Calculated properties

monoclinic niobium tungsten vanadium oxide NbWV<sub>2</sub>O<sub>8</sub> [P2/m, #10], -1% uniaxial strain parallel to [100]; GGA-PBE; unit-cell parameter a: 4.700 Å; unit cell dimension b: 2.942 Å; length of lattice vector c: 9.549 Å; volumetric mass density: 6.374 g/cc; average nearest-neighbor distance: 1.970 Å; minimum first-shell coordination distance d<sub>min</sub> of V: 1.959 Å
ZnCdSnO3 [P4mm]; SevenNet-l3i5 (machine-learned potential) (remark: doubtful: it includes the strain energy of another functional's geometry); ΔE<sub>f</sub>: -0.97 eV per atom
tetragonal zirconium platinum silicide ZrPtSi [P4<sub>2</sub>/mmc, #131]; GGA-PBEsol; volumetric mass density: 9.124 g/cc; average nearest-neighbor distance: 2.654 Å
hexagonal cadmium indium tin oxide CdIn<sub>2</sub>SnO<sub>6</sub> [P-6m2, #187]; GGA-PBEsol; volume: 13.8 Å³ per atom